DFT results

| crystal | case | theory | remark | quadrupole coupling C_Q of ¹⁷O [MHz] |
|---|---|---|---|---|
| low-density amorphous InGaZnO4 (5.24 g/cm³) | O atom (bonded to 1 In, 1 Ga and 1 Zn at 1.81 to 2.09 Å), defect-free quenched configuration #7 | LAK on r2SCAN geometries | such values missed their lab check; a learned potential made the glass | 4.61 |